| formula | space group | case | theory | remark | result |
|---|---|---|---|---|---|
| the gas-phase ligand exchange PtF6 + SiH2I2 → PtF5I + SiH2FI | - | - | PW6B95-D3(BJ)//ωB97X-D3(BJ) | not checked against measurements; DFT didn't confirm the whole path; strong spin-orbit coupling is left out | enthalpy of the transition state at 298 K relative to the separated reactants for step 2 of 2 on the triplet pathway -203.4 kJ/mol |
| elementary step Ru(C$_6$H$_6$)(CHD)* → Ru(C$_6$H$_6$)* + CHD* over Ru(10$\bar{1}$1) | - | chd: 1,3-cyclohexadiene | harmonic transition-state theory on optB88-vdW//rev-vdW-DF2 | the same calculation in rev-vdW-DF2 missed its lab check on barriers; an adsorbate's ring lies on the surface, and has nearly left its metal; the path may rise further; only an estimate, as no saddle converged | log₁₀(k_−1/s⁻¹), reverse step, per site with θ = 1 for each reacting adsorbate, T = 300 °C -21.9 |
| adsorbed layer of CH$_2$CHCH$_2$ on Al-terminated Ni$_2$Al$_3$(10$\bar{1}$1) | - | 1.21 nm² surface supercell | RPBE//rev-vdW-DF2 | not checked against measurements; a forced packing, past saturation | average formation energy per adsorbate with respect to CH$_4$ and H$_2$ gases, 8.3 adsorbates/nm² 4.52 eV |
| amorphous oxide of Ga and Zn in the atomic ratio 2:1 | - | O atom (of a hydroxyl; neighbours Ga at 1.85 Å (which has 4 O), Ga at 2.09 Å (5 O); H at 0.987 Å; 0.99 Å from the defect) at interstitial H (charge +1; as a hydroxyl; nearest metals Ga at 2.3 Å, Ga at 2.4 Å, Ga at 2.6 Å, Zn at 2.6 Å and Zn at 3.0 Å) | LAK ΔSCF on r2SCAN geometries | a learned potential made the glass; without the cell's charged background, about 0.2 eV higher per unit of positive charge | XPS chemical shift ΔE$_b$ of the O 1s level relative to its mean in the defect-free film 1.02 eV |
| one Cl atom on free-standing monolayer h-BN with a four-atom hole (one B and its three neighbours) | - | where it lands | HSE06-D3(BJ) on r2SCAN+rVV10 geometries | bonds of the sheet break open | total magnetization 1 μ_B; calculated Γ-point band gap (68-atom sheet supercell) 2.89 eV |
| aqueous [Sn(C$_6$H$_4$O$_2$)(OH)$_3$(H$_2$O)]⁻/[Sn(C$_6$H$_4$O$_2$)(OH)]⁻ redox couple (reduction consumes 2 H⁺ and 2 e⁻ and releases 3 H$_2$O) | - | ligand, in any protonation state: catecholate | ωB97M-V/SMD//B3LYP-D4 with no outer waters | this method missed its lab check; the method's mean absolute error on like measurements is 0.49 V | standard reduction potential vs. SHE 0.22 V |
| monoclinic ZrO2 | P21/c | Cl on O's site next to Sr on Zr's site, charge -2, spin 1/2, on the O site with 3 Zr at a mean 2.09 Å, about C1 symmetry | r2SCAN on HSE06 geometries | - | net spin magnetization summed over all Cl sites 0.01 electrons; net spin magnetization summed over all O sites 0.28 electrons; net spin magnetization summed over all Sr sites 0.00 electrons; net spin magnetization summed over all Zr sites 0.71 electrons |
| In-Ga-Zn oxide (amorphous, 2:1:1 metal atomic ratio) | - | In atom (with a share of the trapped electrons; neighbours O at 2.18, 2.22, 2.24 and 2.34 Å; nearest metal In at 2.88 Å; 2.0 Å from the defect) at an O vacancy holding one H (charge -1; as H on metal; the missing O was bonded to 3 In and 1 Zn; nearest metals Zn at 1.7 Å, In at 1.9 Å, In at 2.0 Å, In at 2.4 Å and Ga at 3.7 Å) | r²SCAN | not checked against measurements; a learned potential made the glass; it may ionize in a larger cell; metals trap two of the electrons, and in HSE06 such forms are almost never as stable as charge +1; without the cell's charged background, about 0.2 eV higher per unit of positive charge; with the core hole its sign may differ | initial-state In 1s core-level binding energy shift relative to the In average in the defect-free film -0.04 eV; initial-state In 1s core-level shift (CLS) from the same atom's binding energy in the pristine structure -0.18 eV |
| bare (0001) β-Si$_3$N$_4$ | - | surface N atom (bonded to H and 2 Si; 0.3 Å below the adsorbate-free surface's top heavy atom) beside reacted Pt(MeCp)Me3 (split into C9H15Pt (on N and Si) and H (on N)), coverage = 0.67/nm2 | r2SCAN ΔSCF on r2SCAN+rVV10 geometries | its lab check passed, but had no case like this; the surface is metastable, as it has a lower form; other products may be lower | N 1s core-level binding energy (CLBE, from the surface's pre-adsorption vacuum level, aligned to one measured peak) 403.55 eV; nitrogen 1s core-electron binding energy shift (ΔCEBE) from the same level in the substrate 0.92 eV; initial-state N 1s chemical shift referenced to the substrate signal 0.44 eV; final-state contribution to the N 1s core-level shift relative to the substrate peak 0.48 eV |
| CH$_3$CH$_2$I(a) → C$_2$H$_5$(a) + I(a) on the Rh(111) surface with a preadsorbed fluorine density of 9.9 atoms/nm² | - | 1.01 nm² surface supercell | rev-vdW-DF2 | not checked against measurements | energy change of the surface reaction, each species adsorbed on its own -0.52 eV |
| V_O–2H complex near the a-HfO$_2$/monolayer MoS$_2$ interface | - | 1.1 Å from interface 1 on the amorphous HfO$_2$ side | HSE06+D3(BJ) | one site in one model; the defect moves or rebonds away from this site; a lower structure may be missing; the passivant doesn't stay bonded at the defect; not checked against measurements | binding energy (positive if bound) relative to 2 free H atoms (Fermi level at the VBM of monolayer MoS2) 8.68 eV; binding energy (positive if bound) relative to 2 free H atoms (Fermi level at mid-gap of monolayer MoS2) 6.56 eV; binding energy (positive if bound) relative to 2 free H atoms (Fermi level at the CBM of monolayer MoS2) 4.44 eV |
| Be_Ni in a-Ni$_{60}$Nb$_{40}$ | - | site-averaged | r²SCAN | this method missed its lab check; a learned potential made the glass; some hops differ from the host atom's; only 2 sites gave a value; sites were chosen for an easy hop of the host's atom | vacancy-mechanism activation energy referenced to Ni self-diffusion, ΔE$_m$ − E$_b$ with E$_b$ positive for attraction 0.01 eV |
| hexagonal La2O3 | P-3m1 | Y on La's site, charge +1, spin 1/2, about C1 symmetry | DD-PBE0 on HSE06 geometries | - | net spin magnetization summed over all La sites -0.01 electrons; net spin magnetization summed over all O sites 1.02 electrons; net spin magnetization summed over all Y sites 0.00 electrons |
| AlN | - | $\mathrm{O_{N}}$-$\mathrm{Sc_{Al}}$, charge 0, spin 1/2, about C1 symmetry, nucleus: Al with 4 N at 1.87 to 1.90 Å, 5.31 Å from the atom with the most spin | PBEsol on HSE06 geometries | the isotropic part lacks core polarization | isotropic hyperfine parameter a for ²⁷Al 34.8 MHz; axial part b of the aluminum-27 hyperfine interaction (A∥ = A$_{iso}$ + 2b) 1.47 MHz |
| CO adsorbed on Si(111), with one OH on each top Si atom | - | coverage 0.87 per nm², intact | rev-vdW-DF2//r2SCAN+rVV10 | not checked against measurements; an idealized termination | energy of adsorption, negative when adsorption is favorable -0.22 eV |
| Ti$_5$Si$_3$ | #193 | $\mathrm{N_{i}}$-$\mathrm{V_{Ti}}$, Ti vacancy on the 4d site | PBEsol | not checked against measurements; a lower pair with a displaced host atom isn't counted; only metastable, as the same atoms are lower as a pair | formation energy relative to the most stable N site in the extreme Ti-rich limit, where a native defect has zero formation energy 7.16 eV; formation energy relative to the most stable N site in the extreme Si-rich limit, where a native defect has zero formation energy 5.74 eV; formation energy relative to the most stable N site, at the midpoint of the chemical potential range 6.45 eV |